Relaxed structures from a DFT study of these cases:
- tetraisopropoxohafnium adsorbed on a full inhibitor layer of (dimethylamino)trimethylsilane (bound by SiMe3(NMe2) + H* → SiC3H9* + C2H7N; 2.5 per nm²) on amorphous HfO2 with 6.7 OH per nm²
- the reaction O-[C3H9Si]* + Hf(OiPr)4 → O-Hf(OiPr)3* + [C3H9Si]OiPr (Hf(OiPr)4 = tetraisopropoxohafnium) at a full inhibitor layer of (dimethylamino)trimethylsilane (bound by SiMe3(NMe2) + H* → SiC3H9* + C2H7N; 2.5 per nm²) on amorphous HfO2 with 6.7 OH per nm²
- the reaction O-H* + Hf(OiPr)4 → O-Hf(OiPr)3* + iPrOH (Hf(OiPr)4 = tetraisopropoxohafnium) at a full inhibitor layer of (dimethylamino)trimethylsilane (bound by SiMe3(NMe2) + H* → SiC3H9* + C2H7N; 2.5 per nm²) on amorphous HfO2 with 6.7 OH per nm²
- tetraisopropoxohafnium adsorbed on a full inhibitor layer of (dimethylamino)trimethylsilane (bound by SiMe3(NMe2) + H* → SiC3H9* + C2H7N; 2.5 per nm²), less one molecule per cell, on amorphous HfO2 with 6.7 OH per nm²
- the reaction O-H* + Hf(OiPr)4 → O-Hf(OiPr)3* + iPrOH (Hf(OiPr)4 = tetraisopropoxohafnium) at a full inhibitor layer of (dimethylamino)trimethylsilane (bound by SiMe3(NMe2) + H* → SiC3H9* + C2H7N; 2.5 per nm²), less one molecule per cell, on amorphous HfO2 with 6.7 OH per nm²
- the reaction O-[C3H9Si]* + Hf(OiPr)4 → O-Hf(OiPr)3* + [C3H9Si]OiPr (Hf(OiPr)4 = tetraisopropoxohafnium) at a full inhibitor layer of (dimethylamino)trimethylsilane (bound by SiMe3(NMe2) + H* → SiC3H9* + C2H7N; 2.5 per nm²), less one molecule per cell, on amorphous HfO2 with 6.7 OH per nm²

They can include metastable forms and reference structures, such as a clean host or a free molecule. Learned potentials proposed many of the starting structures, and made any amorphous part.

A slab (C15H50Hf29O66Si2), relaxed in r2SCAN+rVV10 with the first 49 atoms held:
162
Lattice="11.0452 0 0 -0.3012 10.8186 0 0 0 32.5" pbc="T T F"
H 3.936 6.808 6
O 4.147 7.473 6.655
H 0.503 1.544 7.021
H 2.618 3.776 7.005
O 1.034 0.885 7.479
O 1.971 3.436 7.627
H 6.892 8.544 7.691
O 1.544 9.102 7.869
O 9.528 8.735 8.066
Hf 3.057 7.979 8.209
H 4.377 10.627 8.22
O 2.018 6.307 8.3
O 4.565 9.685 8.312
O 6.901 8.257 8.61
Hf -0.088 9.996 8.559
O 10.165 4.413 8.75
Hf 2.333 1.742 8.914
O 4.261 1.958 8.916
Hf 1.026 4.792 8.981
H 6.879 6.044 8.958
O 9.872 0.572 9.287
O 6.962 5.309 9.578
O 7.571 2.533 9.751
Hf 8.725 8.243 9.782
O 1.72 0.124 9.932
Hf 5.617 9.168 10.042
O 1.548 3.061 10.13
Hf 8.717 4.309 10.109
O 3.958 7.954 10.117
Hf 5.618 2.347 10.356
O 9.403 6.454 10.389
O 10.53 9.066 10.431
O 5.564 0.263 10.567
Hf 8.797 1.012 10.78
O 7.66 9.826 10.836
O 0.983 5.385 10.872
O 5.046 4.194 10.951
O 6.887 7.56 10.973
O 9.74 2.813 11.216
Hf 6.206 5.764 11.69
O 1.466 8.172 11.661
Hf 0.733 10.249 11.7
Hf -0.152 6.857 11.828
Hf 0.517 3.438 11.92
O 7.726 4.499 11.956
O 4.279 2.079 12.061
O 6.846 1.814 12.203
Hf 3.387 7.977 12.179
O 5.192 9.052 12.168
O 9.956 0.184 12.272
O 0.988 1.49 12.346
O 4.175 6.123 12.35
Hf 5.18 0.308 12.644
O 10.283 5.041 12.594
O 2.781 10.194 12.569
Hf 4.045 3.953 12.821
O 9.403 8.103 12.802
Hf 7.378 8.683 12.754
O 2.071 4.017 13.148
O 6.749 6.888 13.476
O 6.717 10.459 13.478
Hf 7.477 3.157 13.583
O 5.806 4.33 13.62
O 0.437 9.909 13.732
O 0.386 6.871 13.914
Hf 10.777 1.067 13.995
O -0.056 3.157 14.204
O 2.993 8.098 14.238
O 8.852 1.756 14.326
Hf 10.238 5.151 14.579
O 4.202 10.815 14.555
Hf 10.141 8.616 14.748
O 3.856 2.768 14.804
O 8.293 4.698 14.846
Hf 2.252 10.078 14.753
O 6.471 1.875 14.906
O 7.921 8.758 14.875
H 5.726 4.949 14.996
O 1.563 1.226 15.058
Hf 1.877 3.344 15.101
Hf 7.876 0.161 15.151
O 3.2 5.198 15.165
Hf 7.462 6.674 15.405
Hf 1.905 6.811 15.365
O 9.601 10.532 15.404
O 9.495 6.841 15.612
O 0.75 5.028 15.828
Hf 4.838 1.453 15.919
O 5.829 5.401 15.909
O 0.978 8.634 15.869
O 3.089 10.799 16.691
O 6.632 0.216 16.831
Hf 4.168 4.874 16.967
O 2.573 3.43 17.158
O 2.962 6.663 17.169
O 6.995 7.393 17.197
H 0.677 1.013 17.3
H 10.631 2.388 17.268
H 2.777 0.085 17.424
O 5.165 2.955 17.391
H 8.269 3.921 17.377
H 7.516 8.108 17.58
H 6.038 3.056 17.79
C 0.311 1.853 17.893
H 2.986 7.222 17.949
H 9.655 7.484 17.937
H 10.415 9.821 18.211
C 8.136 4.28 18.401
Si 1.68 2.978 18.486
H 7.105 4.621 18.533
H 8.77 5.159 18.536
H 0.297 5.015 18.574
Hf 7.272 0.199 18.697
H 10.801 1.448 18.743
O 8.442 9.768 18.725
O 4.586 5.349 18.844
C 9.919 7.866 18.923
C 9.787 9.375 18.993
O 7.857 1.979 19.067
H -0.091 7.578 19.124
H 3.212 1.163 19.301
C 0.954 4.499 19.278
H 9.575 3.026 19.358
C 8.497 3.203 19.407
H 3.631 8.443 19.501
H 1.747 5.191 19.566
C 2.798 2.096 19.691
H 9.271 7.395 19.668
H 6.549 7.575 19.658
H 2.312 7.271 19.797
H 3.644 2.74 19.944
O 5.591 10.653 20.023
C 3.296 7.611 20.131
H 0.383 4.256 20.179
Si 4.572 6.228 20.22
H 10.351 0.165 20.425
C 10.204 9.904 20.355
C 6.238 7 20.532
H 0.216 9.697 20.539
H 2.261 1.864 20.616
H 7.002 6.244 20.72
C 8.129 3.594 20.826
H 7.049 3.739 20.906
H 8.623 4.53 21.096
H 3.146 8.028 21.129
H 9.614 9.422 21.139
C 5.728 0.351 21.34
H 5.517 1.428 21.258
H 6.203 7.67 21.395
H 3.358 10.566 21.403
H 8.436 2.828 21.538
H 7.86 0.634 21.638
H 3.1 4.723 21.567
H 4.794 4.268 21.737
C 4.113 5.12 21.659
C 4.253 10.495 22.021
C 7.012 0.155 22.135
H 4.476 9.44 22.193
H 6.928 9.908 22.233
H 4.169 5.673 22.601
H 4.352 0.149 22.985
H 6.925 0.589 23.133

A slab (C6H30Hf28O63Si2), relaxed in r2SCAN+rVV10 with the first 49 atoms held:
129
Lattice="11.0452 0 0 -0.3012 10.8186 0 0 0 30" pbc="T T F"
H 3.936 6.808 6
O 4.147 7.473 6.655
H 0.503 1.544 7.021
H 2.618 3.776 7.005
O 1.034 0.885 7.479
O 1.971 3.436 7.627
H 6.892 8.544 7.691
O 1.544 9.102 7.87
O 9.528 8.735 8.066
Hf 3.057 7.979 8.209
H 4.377 10.627 8.22
O 2.018 6.307 8.3
O 4.565 9.685 8.312
O 6.901 8.257 8.61
Hf -0.088 9.996 8.559
O 10.165 4.413 8.75
Hf 2.333 1.742 8.914
O 4.261 1.958 8.916
Hf 1.026 4.792 8.981
H 6.879 6.044 8.958
O 9.872 0.572 9.287
O 6.962 5.309 9.578
O 7.571 2.533 9.751
Hf 8.725 8.243 9.782
O 1.72 0.124 9.932
Hf 5.617 9.168 10.042
O 1.548 3.061 10.13
Hf 8.717 4.309 10.109
O 3.958 7.954 10.117
Hf 5.618 2.347 10.356
O 9.403 6.454 10.389
O 10.53 9.066 10.431
O 5.564 0.263 10.567
Hf 8.797 1.012 10.78
O 7.66 9.826 10.836
O 0.983 5.385 10.872
O 5.046 4.194 10.951
O 6.887 7.56 10.973
O 9.74 2.813 11.216
Hf 6.206 5.764 11.69
O 1.466 8.172 11.661
Hf 0.733 10.249 11.7
Hf -0.152 6.857 11.828
Hf 0.517 3.438 11.92
O 7.726 4.499 11.956
O 4.279 2.079 12.061
O 6.846 1.814 12.203
Hf 3.387 7.977 12.179
O 5.192 9.052 12.168
O 9.968 0.18 12.262
O 0.998 1.493 12.353
O 4.18 6.124 12.352
Hf 5.159 0.3 12.63
O 10.286 5.042 12.597
O 2.785 10.191 12.554
Hf 7.38 8.69 12.749
Hf 4.043 3.955 12.826
O 9.407 8.105 12.798
O 2.071 4.008 13.149
O 6.753 6.889 13.472
O 6.71 10.467 13.475
Hf 7.481 3.154 13.588
O 5.807 4.32 13.625
O 0.444 9.915 13.73
O 0.391 6.877 13.915
Hf 10.786 1.072 13.994
O -0.053 3.162 14.212
O 3.002 8.11 14.241
O 8.859 1.751 14.279
O 4.482 0.04 14.534
Hf 10.246 5.156 14.582
Hf 10.151 8.616 14.744
O 3.864 2.779 14.822
O 8.298 4.707 14.841
Hf 2.25 10.085 14.754
O 7.926 8.763 14.86
O 6.533 1.891 15.018
H 5.737 4.953 14.988
Hf 7.888 0.161 15.134
O 1.557 1.23 15.082
Hf 1.879 3.346 15.11
O 3.208 5.217 15.139
Hf 7.469 6.671 15.384
Hf 1.912 6.818 15.372
O 9.607 10.531 15.395
O 9.496 6.849 15.618
O 0.762 5.043 15.824
Hf 4.839 1.446 15.939
O 5.84 5.41 15.899
O 0.983 8.642 15.861
O 6.497 0.033 16.708
O 3.095 10.784 16.692
Hf 4.173 4.867 16.946
H 5.967 9.984 17.066
O 2.558 3.448 17.165
O 2.957 6.643 17.185
O 6.967 7.443 17.169
H 10.475 2.949 17.272
H 2.757 0.099 17.398
H 0.221 1.368 17.392
O 5.166 2.969 17.395
H 7.607 8.023 17.589
H 6.058 3.1 17.733
C 0.027 2.303 17.924
H 3.003 7.13 18.01
Si 1.592 3.151 18.497
H 7.704 5.247 18.515
H 0.662 5.429 18.657
H 10.451 2.071 18.794
O 4.671 5.403 18.774
H 2.632 1.017 19.31
C 1.177 4.755 19.344
H 7.352 3.741 19.398
C 7.395 4.832 19.478
H 6.19 7.934 19.561
C 2.549 2.049 19.66
H 2.08 5.251 19.708
H 3.563 2.437 19.783
Si 5.744 5.555 19.997
H 0.524 4.573 20.201
H 8.181 5.059 20.204
C 5.923 7.357 20.448
H 2.078 2.019 20.645
H 4.981 7.752 20.839
H 6.689 7.514 21.21
H 5.06 3.536 21.281
C 5.113 4.608 21.483
H 4.114 4.942 21.772
H 5.77 4.748 22.346

A slab (C18H58Hf29O67Si2), relaxed in r2SCAN+rVV10 with the first 49 atoms held:
174
Lattice="11.0452 0 0 -0.3012 10.8186 0 0 0 32.5" pbc="T T F"
H 3.936 6.808 6
O 4.147 7.473 6.655
H 0.503 1.544 7.021
H 2.618 3.776 7.005
O 1.034 0.885 7.479
O 1.971 3.436 7.627
H 6.892 8.544 7.691
O 1.544 9.102 7.869
O 9.528 8.735 8.066
Hf 3.057 7.979 8.209
H 4.377 10.627 8.22
O 2.018 6.307 8.3
O 4.565 9.685 8.312
O 6.901 8.257 8.61
Hf -0.088 9.996 8.559
O 10.165 4.413 8.75
Hf 2.333 1.742 8.914
O 4.261 1.958 8.916
Hf 1.026 4.792 8.981
H 6.879 6.044 8.958
O 9.872 0.572 9.287
O 6.962 5.309 9.578
O 7.571 2.533 9.751
Hf 8.725 8.243 9.782
O 1.72 0.124 9.932
Hf 5.617 9.168 10.042
O 1.548 3.061 10.13
Hf 8.717 4.309 10.109
O 3.958 7.954 10.117
Hf 5.618 2.347 10.356
O 9.403 6.454 10.389
O 10.53 9.066 10.431
O 5.564 0.263 10.567
Hf 8.797 1.012 10.78
O 7.66 9.826 10.836
O 0.983 5.385 10.872
O 5.046 4.194 10.951
O 6.887 7.56 10.973
O 9.74 2.813 11.216
Hf 6.206 5.764 11.69
O 1.466 8.172 11.661
Hf 0.733 10.249 11.7
Hf -0.152 6.857 11.828
Hf 0.517 3.438 11.92
O 7.726 4.499 11.956
O 4.279 2.079 12.061
O 6.846 1.814 12.203
Hf 3.387 7.977 12.179
O 5.192 9.052 12.168
O 9.96 0.185 12.272
O 0.993 1.492 12.355
O 4.186 6.13 12.354
Hf 5.16 0.304 12.634
O 10.285 5.036 12.595
O 2.78 10.19 12.554
Hf 7.385 8.707 12.747
Hf 4.036 3.952 12.83
O 9.4 8.116 12.808
O 2.064 4.009 13.149
O 6.771 6.887 13.463
O 6.709 10.468 13.49
Hf 7.482 3.144 13.583
O 5.813 4.324 13.604
O 0.444 9.918 13.734
O 0.38 6.873 13.91
Hf 10.794 1.071 14.004
O -0.044 3.158 14.23
O 3.011 8.12 14.245
O 8.865 1.76 14.302
O 4.468 0.066 14.522
Hf 10.254 5.153 14.578
O 3.865 2.772 14.8
O 8.292 4.723 14.816
Hf 10.158 8.615 14.758
Hf 2.252 10.094 14.768
H 5.752 4.938 14.911
O 7.899 8.752 14.9
O 6.511 1.895 14.991
O 1.59 1.222 15.081
Hf 1.901 3.352 15.12
O 3.232 5.218 15.102
Hf 7.884 0.175 15.156
Hf 7.453 6.66 15.339
Hf 1.929 6.806 15.365
O 9.601 10.527 15.397
O 9.477 6.84 15.608
O 0.769 5.049 15.826
O 5.859 5.408 15.828
O 0.975 8.63 15.851
Hf 4.832 1.451 15.953
O 6.562 0.149 16.767
O 3.131 10.803 16.755
Hf 4.211 4.942 16.932
H 10.686 2.639 17.155
O 2.603 3.499 17.162
O 2.912 6.661 17.179
O 6.805 7.494 17.167
H 7.279 8.331 17.282
O 5.137 3.014 17.398
H 3.384 10.133 17.409
H 7.517 4.276 17.488
H 6.302 10.335 17.519
H 0.525 1.162 17.562
H 6.055 3.12 17.674
H 3.217 7.347 17.821
C 0.219 2.142 17.941
H 9.482 6.584 17.906
H 9.133 4.084 18.131
H 8.043 2.715 18.178
C 8.087 3.803 18.293
H 1.369 8.523 18.254
Si 1.701 3.122 18.505
O 5.052 5.786 18.478
H 8.865 0.433 18.643
H 9.003 8.16 18.559
H 0.611 5.341 18.705
H 10.584 1.983 18.781
C 9.576 7.253 18.759
H 1.797 10.128 18.828
H 10.626 7.524 18.852
O 3.963 8.467 18.903
O 6.828 9.299 18.97
H 6.492 1.166 19.097
H 3.245 1.31 19.138
C 1.637 9.094 19.142
Hf 5.752 7.521 19.152
C 1.244 4.723 19.345
H 2.152 5.297 19.557
C 8.563 10.812 19.644
C 2.705 2.088 19.681
H 9.328 10.034 19.663
C 2.872 8.555 19.842
H 0.791 9.09 19.835
O 7.741 6.101 19.884
C 7.179 10.261 19.949
C 6.455 0.563 20.006
H 5.499 3.132 20.027
Si 7.592 4.419 19.987
C 9.115 6.586 20.027
H 5.45 0.156 20.103
H 3.431 2.689 20.23
H 9.751 5.712 20.19
H 2.666 7.536 20.207
H 0.74 4.549 20.299
H 9.148 0.769 20.361
H 2.051 1.601 20.41
H 5.199 4.779 20.525
C 5.903 3.958 20.612
H 3.237 10.487 20.729
H 6.645 1.214 20.862
H 9.83 3.626 20.875
H 7.188 9.777 20.938
C 3.205 9.44 21.032
O 5.583 7.404 21.074
H 8.565 8.342 21.141
C 8.807 3.73 21.241
C 9.201 7.465 21.254
H 10.231 7.8 21.4
H 8.46 2.734 21.528
H 4.158 9.164 21.477
H 5.964 3.635 21.655
H 2.424 9.34 21.791
H 8.885 6.921 22.146
H 8.829 4.332 22.154
H 4.013 5.591 22.182
H 6.449 6.135 22.408
C 5.695 6.939 22.391
C 4.361 6.372 22.858
H 3.609 7.163 22.887
H 7.116 8.467 22.974
C 6.165 8.057 23.313
H 5.43 8.865 23.334
H 4.453 5.946 23.86
H 6.293 7.685 24.331

A slab (C12H42Hf29O66Si), relaxed in r2SCAN+rVV10 with the first 49 atoms held:
150
Lattice="11.0452 0 0 -0.3012 10.8186 0 0 0 32.5" pbc="T T F"
H 3.936 6.808 6
O 4.147 7.473 6.655
H 0.503 1.544 7.021
H 2.618 3.776 7.005
O 1.034 0.885 7.479
O 1.971 3.436 7.627
H 6.892 8.544 7.691
O 1.544 9.102 7.869
O 9.528 8.735 8.066
Hf 3.057 7.979 8.209
H 4.377 10.627 8.22
O 2.018 6.307 8.3
O 4.565 9.685 8.312
O 6.901 8.257 8.61
Hf -0.088 9.996 8.559
O 10.165 4.413 8.75
Hf 2.333 1.742 8.914
O 4.261 1.958 8.916
Hf 1.026 4.792 8.981
H 6.879 6.044 8.958
O 9.872 0.572 9.287
O 6.962 5.309 9.578
O 7.571 2.533 9.751
Hf 8.725 8.243 9.782
O 1.72 0.124 9.932
Hf 5.617 9.168 10.042
O 1.548 3.061 10.13
Hf 8.717 4.309 10.109
O 3.958 7.954 10.117
Hf 5.618 2.347 10.356
O 9.403 6.454 10.389
O 10.53 9.066 10.431
O 5.564 0.263 10.567
Hf 8.797 1.012 10.78
O 7.66 9.826 10.836
O 0.983 5.385 10.872
O 5.046 4.194 10.951
O 6.887 7.56 10.973
O 9.74 2.813 11.216
Hf 6.206 5.764 11.69
O 1.466 8.172 11.661
Hf 0.733 10.249 11.7
Hf -0.152 6.857 11.828
Hf 0.517 3.438 11.92
O 7.726 4.499 11.956
O 4.279 2.079 12.061
O 6.846 1.814 12.203
Hf 3.387 7.977 12.179
O 5.192 9.052 12.168
O 9.952 0.183 12.274
O 0.988 1.488 12.351
O 4.185 6.128 12.35
Hf 5.156 0.304 12.638
O 10.286 5.039 12.593
O 2.781 10.188 12.551
Hf 7.387 8.706 12.747
Hf 4.04 3.955 12.832
O 9.401 8.113 12.813
O 2.069 3.997 13.149
O 6.785 6.881 13.457
O 6.703 10.462 13.493
Hf 7.478 3.142 13.58
O 5.815 4.333 13.604
O 0.441 9.915 13.734
O 0.382 6.873 13.91
Hf 10.788 1.07 14.001
O -0.048 3.157 14.216
O 3.014 8.123 14.247
O 8.862 1.763 14.308
O 4.454 0.081 14.526
Hf 10.261 5.152 14.576
O 3.873 2.788 14.844
O 8.297 4.723 14.819
Hf 10.159 8.614 14.764
Hf 2.246 10.092 14.773
H 5.736 4.981 14.903
O 7.899 8.741 14.903
O 6.498 1.897 14.96
O 1.577 1.224 15.079
Hf 1.898 3.339 15.121
O 3.238 5.229 15.091
Hf 7.877 0.179 15.156
Hf 7.478 6.637 15.326
Hf 1.925 6.804 15.361
O 9.595 10.525 15.398
O 9.497 6.838 15.628
O 0.776 5.038 15.809
O 5.844 5.45 15.818
O 0.981 8.633 15.857
Hf 4.854 1.438 15.973
O 6.549 0.17 16.747
O 3.119 10.791 16.748
Hf 4.198 4.915 16.915
H 10.573 2.71 17.247
O 2.563 3.51 17.171
O 2.86 6.601 17.192
O 6.926 7.467 17.203
H 7.393 8.311 17.296
O 5.146 3.014 17.416
H 0.449 1.217 17.504
H 3.229 10.169 17.48
H 6.3 10.398 17.563
H 6.009 3.116 17.83
H 3.058 7.27 17.891
C 0.153 2.164 17.964
H 9.092 10.259 18.338
O 5.058 5.784 18.448
Si 1.633 3.165 18.51
H 0.533 5.374 18.593
H 1.148 8.387 18.714
H 10.565 1.939 18.827
O 6.573 9.482 18.837
H 7.684 1.277 18.85
Hf 5.638 7.608 18.935
O 3.783 8.378 18.936
H 1.635 10.049 19.062
H 3.116 1.318 19.169
C 1.082 4.757 19.307
H 9.1 8.788 19.333
C 8.895 9.862 19.341
C 1.536 9.048 19.492
C 2.697 2.185 19.684
H 1.939 5.337 19.662
C 7.452 10.129 19.747
C 7.451 0.802 19.807
H 6.395 0.97 20.029
H 3.532 2.79 20.049
C 2.867 8.552 20.027
H 9.598 10.337 20.029
H 0.435 4.556 20.166
H 0.802 9.098 20.299
H 2.132 1.829 20.549
H 2.709 7.567 20.493
H 8.049 1.284 20.584
H 3.66 10.469 20.602
O 6.275 7.252 20.707
H 7.285 9.699 20.746
H 5.081 4.911 20.909
C 3.468 9.494 21.055
H 7.388 5.699 21.42
H 4.412 9.099 21.439
C 6.516 6.296 21.723
C 5.314 5.379 21.867
H 2.785 9.633 21.896
H 4.445 5.957 22.193
H 5.506 4.598 22.606
H 7.693 7.696 22.868
C 6.843 7.028 23.012
H 5.985 7.624 23.33
H 7.086 6.32 23.807

A molecule (C6H16OSi), relaxed in r2SCAN+rVV10:
24
C6H16OSi
Si -0.174 -1.018 -0.555
C -2.016 -1.069 -0.242
H -2.272 -0.665 0.741
H -2.558 -0.488 -0.992
H -2.394 -2.094 -0.279
C 0.698 -2.062 0.727
H 0.523 -1.692 1.74
H 1.777 -2.071 0.557
H 0.348 -3.097 0.695
C 0.225 -1.602 -2.273
H -0.266 -0.976 -3.02
H -0.103 -2.632 -2.429
H 1.3 -1.56 -2.458
C 1.637 1.732 1.16
C 0.248 1.349 0.684
C -0.605 2.559 0.349
O 0.372 0.539 -0.486
H 1.585 2.357 2.053
H 2.155 2.286 0.375
H 2.22 0.84 1.393
H -0.252 0.776 1.481
H -1.594 2.248 0.011
H -0.133 3.131 -0.452
H -0.721 3.207 1.219
